Q: What does DD-PBE0 give for a single N-for-O substitution in amorphous-phase Ga2O3 (relative to half a molecule each of N2 and O2, electron chemical potential at the CBM, O site originally bonded to Ga at 1.86, 1.90 and 1.92 Å) (remark: a learned potential made the glass; not checked against measurements, and a related check on crystals missed; one site in one model)?
A: The formation energy in charge state +1 is 6.82 eV and the formation energy in charge state -1 is 2.87 eV.

Task: estimate the r²SCAN result for P6_3mc GaN with a substitutional Sn_Ga concentration of 9.2×10²⁰ cm⁻³ (2.08% of Ga sites) (periodic dopants in the neutral charge state, lattice vectors of the r2SCAN-relaxed undoped host) (remark: not checked against measurements).
Answer: spin–orbit coupling (SOC) contribution to the Fermi level position above the conduction band bottom for rigid-band filling of the pure host to the same electron density 0.000 eV

Task: estimate the CCSD(T)//ωB97X-D3(BJ) result for the electron-induced heterolytic cleavage LaCl2I → LaClI⁺ + Cl⁻ in the gas phase (remark: not checked against measurements).
Answer: 0 K thermochemical limit for the reaction 7.71 eV

Task: estimate the B2GP-PLYP-D3(BJ)//ωB97X-D3(BJ) result for the gas-phase EI fragmentation SnBrI2 + e⁻ → [SnI2]⁺ (rearrangement ion) + Br + 2e⁻ (remark: not checked against measurements).
Answer: 0 K thermochemical limit for the reaction 10.21 eV

Task: estimate the transition-state theory on rev-vdW-DF2//r2SCAN+rVV10 result for the reaction [C6H17N2Si]* + Mo(NtBu)2(NMe2)2 → NMe2* + [C6H17N2Si]Mo(NtBu)2(NMe2)* (Mo(NtBu)2(NMe2)2 = bis(tert-butylimido)bis(dimethylamido)molybdenum) at a full inhibitor layer of bis(dimethylamino)dimethylsilane (bound by SiMe2(NMe2)2 → SiC6H17N2* + ½ H2; 2.0 per nm²) on bare (110) face of molybdenum (in-plane cell area 1.54 nm², pressure of the gas 10 Pa) (remark: not checked against measurements; a higher saddle may lie on the way; from a constrained structure, not a true saddle; with estimated vibrations).
Answer: log10 of the net turnover frequency in s⁻¹ at 150 °C, neglecting competing reactions -39.9, log10 of the net turnover frequency in s⁻¹ at 250 °C, neglecting competing reactions -33.5 and log10 of the net turnover frequency in s⁻¹ at 350 °C, neglecting competing reactions -29.2

Task: estimate the r2SCAN+rVV10 result for MoOF4 adsorbed on bare (111) face of copper (A = 0.88 nm² per cell).
Answer: adsorption energy for molecular (undissociated) adsorption, negative if favourable -1.29 eV

Task: estimate the RPBE ΔSCF on r2SCAN+rVV10 geometries result for an N atom (in C2H6N; bonded to 2 C, and to Ti of the surface) of reacted Sn(NMe2)4 (split into C6H18N3Sn (on Ti) and C2H6N (on Ti)) on pristine TiN(100) (adsorption density 0.86 nm⁻²) (remark: not checked against measurements; other products may be lower).
Answer: vacuum-referenced N 1s binding-energy shift (using the adsorbate-free surface work function) relative to N bonded to 2 C and Sn in gaseous Sn(NMe2)4 -2.92 eV

Task: estimate the B3LYP-D4/C-PCM result for the first intermediate in the aqueous cleavage of the Si-O bond of Si(OSiH3)(OH)2-OSiH3 (a cluster model of SiO2) by water (helped by NH4⁺) (3 further explicit waters, etchant at 1 mol/L, associative path; at this point: adduct).
Answer: Si–O distance to the leaving group 1.724 Å

Task: estimate the GGA-PBEsol result for the band of the bend of NH bonded to two Si (mixed with the antisymmetric Si-N stretch of NH bonded to two Si; the higher in wavenumber of 2 such; 4 modes per cell) on amorphous Si3N4 with 4.3 F and 4.3 NH per nm² (in-plane cell area of 1.2 nm²) (remark: not checked against measurements; one small patch, and a learned potential made the glass; rough, from few k-points).
Answer: in-plane IR intensity per cell (x + y) 1500 km/mol

Q: What does ωB97M-V//PBE0-D3(BJ) give for the gas-phase reaction MoOF → MoO + F?
A: The reaction enthalpy at 298 K is 588.5 kJ/mol.

Task: estimate the r2SCAN+rVV10 result for the etch step CF4(g) → CF3 (on 1 Ru) + F (on 3 Ru) (CF4 breaking its C-F bond) on Ru(0001) at zero adsorbate coverage (surface area of 1.01 nm² per cell) (remark: not checked against measurements).
Answer: activation energy from the adsorbed state 1.70 eV, transition-state energy relative to the separated reactants 1.46 eV, Eb,rev 2.52 eV and largest cumulative energy rise between any state and a later one on the reaction pathway 1.70 eV

Q: What does scalar-relativistic PBE0 give for the isolated neutral Sc–Sb diatomic system (lowest electronic state found, head-on collision, vs. center-of-mass energy) (remark: not checked against measurements)?
A: The classical turning point at 1000 eV is 0.607 Å and the classical turning point at 3000 eV is 0.4176 Å.

Task: estimate the r2SCAN+rVV10 result for the reaction Si-H + HF → Si-F + H2 of one molecule with one Si-H bond in hydrogenated amorphous silicon nitride (SiN:H) with 20% H (modelled as Si44N62H26) (at one 1.48 Å bond picked for a low transition state, with the attacked Si bonded to H at 1.48, N at 1.71, N at 1.76 and N at 1.79 Å, and the leaving H to 1 Si) (remark: barely checked against measurements; the glass is a bond-switching model; other bonds change too; probably about 0.2 eV too low, to judge by coupled cluster on molecules; the highest of 2 saddles; a higher saddle may lie on the way).
Answer: energy of the transition state with respect to the separated reactants (free molecule and glass) 0.86 eV and barrier to reaction from the molecule's energetically most favourable state beside the bond 1.79 eV

Q: What does r2SCAN with semicore states give for an O atom (bonded to 3 In and 1 Ga at 1.85 to 2.34 Å) in amorphous 4:1:1 indium-gallium-zinc oxide (defect-free quenched configuration #1) (remark: such values missed their lab check; a learned potential made the glass)?
A: The ¹⁷O NMR quadrupolar coupling parameter C_Q is -2.51 MHz.

Q: What does scalar-relativistic PBE0 give for an isolated pair of neutral Ca and Kr atoms (lowest electronic state found, head-on collision, by centre-of-mass energy) (remark: not checked against measurements)?
A: The classical turning point at 1 eV is 2.506 Å, the classical turning point at 3 eV is 2.135 Å, the classical turning point at 10 eV is 1.773 Å, the classical turning point at 30 eV is 1.443 Å, the classical turning point at 100 eV is 1.088 Å and the classical turning point at 300 eV is 0.807 Å.

Task: estimate the GGA-PBEsol result for monoclinic (P21/c) HfO2 with Nb on 12.5% of cation sites and N on 6.25% of anion sites (no applied stress, one SQS realization with cell contents Hf28Nb4O60N4) (remark: not checked against measurements).
Answer: ε∞ (mean) 5.47

Q: What does GGA-PBEsol give for the band of the Ge-H stretch of GeH bonded to Ge and two Si (one mode per cell) at the reacting site before the step Si-H* + MoO2Cl2 → Si-MoO2Cl* + HCl on H/Si0.5Ge0.5(100)-(2×1) with two H per dimer (one on each atom) (in-plane cell area of 1.2 nm²) (remark: one random arrangement of the alloy)?
A: The harmonic normal-mode frequency is 2005 cm^-1.

Q: What does scalar-relativistic ωB97M-V give for the isolated neutral Y–Cs diatomic system (lowest-energy electronic solution found, vs. two non-interacting atoms) (remark: not checked against measurements)?
A: The pair potential V(r) at r = 2.4 Å is 2.198 eV, the pair potential V(r) at r = 2.6 Å is 1.013 eV, the pair potential V(r) at r = 2.8 Å is 0.419 eV, the pair potential V(r) at r = 3 Å is 0.116 eV and the pair potential V(r) at r = 3.25 Å is -0.053 eV.

Q: What does GGA-PBEsol give for epitaxial Pd strained to the in-plane lattice of Au(100) (remark: the same calculation in r2SCAN+rVV10 missed its lab check on wetting)?
A: The layer 1 addition energy per atom, relative to the equilibrium bulk metal (negative: wets) is 0.29 eV, the film growth energy per atom for monolayer 2, referenced to the relaxed bulk metal is 0.05 eV, the film growth energy per atom for monolayer 3, referenced to the relaxed bulk metal is 0.03 eV, the change in surface free energy from the first ML at 0 K, with the metal chemical potential set to the bulk metal is 0.56 J m-2, the average energy per atom to desorb the whole first monolayer as free atoms is 4.15 eV and the ΔE_bury per atom (first ML beneath one substrate layer) is -0.48 eV.

Task: estimate the PBE0-D3(BJ)//ωB97X-D3(BJ) (ωB97X-V for some structures) result for the gas-phase oxidative addition Ru(chd)(CO)2 + H2O → RuH(chd)(OH)(CO)2 (chd: 1,3-cyclohexadiene) (remark: the same calculation in ωB97M-V missed its lab check on transition metals' reaction enthalpies; a species has a lower, rearranged form).
Answer: enthalpy of reaction at 298 K 12.1 kJ/mol

Task: estimate the transition-state theory on r2SCAN on r2SCAN+rVV10 geometries result for one NH3 molecule in amorphous Si40O40N18C10H14 cell representing SiOCN with 11 at.% H (remark: not checked against measurements; the glass is a bond-switching model; may hold only below about 10^1 Pa; uncertain by an order of magnitude or more; a real film may be far more permeable).
Answer: log10 of the permeability coefficient in mol/(m·s·Pa) at infinite dilution and 25 °C, median over 5 simulation cells -28.5

Task: estimate the harmonic transition-state theory on RPBE//rev-vdW-DF2 result for the reaction AlH3Cl* → AlH3* + Cl* on Al-terminated RuAl(100).
Answer: log10 kf(200 °C) in s⁻¹ 6.8, log10 kf(300 °C) in s⁻¹ 7.9, log10 kf(400 °C) in s⁻¹ 8.7 and log10 of the backward rate constant in site⁻¹ s⁻¹ at 300 °C and unit coverages 9.2

Task: estimate the r²SCAN result for Al-for-Si substitution at the CSL interface of tetragonal MoSi2(110) and TiN(111) (Ti-terminated) (A = 0.71 nm² per solute, coincidence lattice of 4:9 surface meshes, azimuthal rotation 0.1°, TiN strained by 0.9% and 0.6%) (remark: this method missed its lab check; an idealized interface, with no sites tried inside the TiN; the conductor would break within itself first).
Answer: Rice-Wang strengthening energy per solute atom (positive = strengthening, negative = embrittling), solute remaining on the TiN surface 1.16 eV and segregation-induced change in W_sep per unit area (solute staying on the TiN fracture surface) 0.26 J m-2

Task: estimate the r²SCAN result for a freestanding 3.01-nm-thick (110)-oriented thin film of CoSi2 (cobalt disilicide) in Fm-3m, No. 225 (16-monolayer film, J ∥ [1-10], 300 K) (remark: not checked against measurements).
Answer: width-normalised ballistic conductance for a chemical potential shift of -0.2 eV 29.9 G₀/nm, width-normalised ballistic conductance for a chemical potential shift of -0.1 eV 27.9 G₀/nm, width-normalised ballistic conductance for a chemical potential shift of +0.1 eV 26.2 G₀/nm and width-normalised ballistic conductance for a chemical potential shift of +0.2 eV 24.5 G₀/nm

Task: estimate the HSE result for wurtzite-type Al0.67Sc0.33N doped with magnesium on 4.17% of the cation sites and oxygen on 4.17% of the anion sites (no applied stress, one SQS realization with cell contents Al30Sc16Mg2N46O2) (remark: the same calculation in r2SCAN+rVV10 missed its lab check).
Answer: electronic dielectric constant in the basal plane 4.67 and electronic contribution-only relative permittivity ε∞,33, 3 ∥ c 4.90

Task: estimate the BEEF-vdW on rev-vdW-DF2 geometries result for an ordered monolayer of the phosphonic acid C18H39O3P (R-PO(OH)2 → RPO3* + H2, R = octadecyl) on W(110) (clean surface) (2-molecule cell, 4.04 molecules/nm²) (remark: not checked against measurements).
Answer: average reaction energy per adsorbate (uncoated surface and gas as reference, negative = favourable) -4.09 eV and bare-surface work function Φ0 5.07 eV

Q: What does RPBE give for vacant O site near the boundary between non-crystalline Al2O3 and non-crystalline InGaZn4O7 (2.6 Å into the amorphous InGaZn4O7 from interface 2, total charge 0, reaction: the O vacancy + H2 → 2 H on its cations) (remark: one path at one site in one model; not checked against measurements)?
A: The energy of the transition state with respect to the neutral site plus free H2 is 2.32 eV and the final-state energy, EFS, with the bare neutral site and H2 in the gas phase as the energy zero is 1.23 eV.

Q: What does r2SCAN+rVV10//rev-vdW-DF2 give for TiBr4 adsorbed on the Br-precovered Si-terminated C54-TiSi2(111) surface (8.8 Br/nm²) (in-plane cell area 1.36 nm²) (remark: the same calculation in rev-vdW-DF2 missed its lab check on clean surfaces; the surface itself rearranges; it may split as it lands; an adsorbed state may be short-lived; the layer has a lower arrangement that the search missed; the search may have missed a lower arrangement of the layer; may include a further rebuilding of the surface; the layer is metastable; it binds differently on the clean surface)?
A: The change in adsorption energy relative to the clean surface (positive = weaker binding) is 0.48 eV.

Task: estimate the GGA-PBEsol result for the (32-52)-twin boundary in WC-prototype MoP (remark: not checked against measurements).
Answer: work of separation, W_sep 3.70 J m-2

Task: estimate the harmonic transition-state theory on r2SCAN+rVV10//rev-vdW-DF2 result for CH3C(CH2)OH(ads) → CH3C(CH)OH(ads) + H(ads) on RhAl(110) with mixed Al/Rh termination (remark: the same calculation in rev-vdW-DF2 missed its lab check on barriers).
Answer: log10 kf(200 °C) in s⁻¹ 9.5, log10 kf(300 °C) in s⁻¹ 10.0, log10 kf(400 °C) in s⁻¹ 10.5, log10 of the backward rate constant in site⁻¹ s⁻¹ at 300 °C and unit coverages 8.0 and log10 of the reactive uptake coefficient per gas-surface collision at T = 300 °C 0.0

Task: estimate the scalar-relativistic PBE0 result for the isolated neutral F–Xe diatomic system (lowest-energy electronic solution found, vs. two non-interacting atoms) (remark: not checked against measurements).
Answer: pair potential V(r) at r = 1.8 Å 1.086 eV, pair potential V(r) at r = 2 Å 0.007 eV and pair potential V(r) at r = 2.2 Å -0.333 eV

Q: What does PBE0-D3(BJ)//ωB97X-D3(BJ) give for the gas-phase dissociative electron attachment e⁻ + Si(OH)(OtBu)3 → Si(OtBu)3 + OH⁻ (remark: not checked against measurements)?
A: The 0 K thermochemical limit for the reaction is 4.07 eV.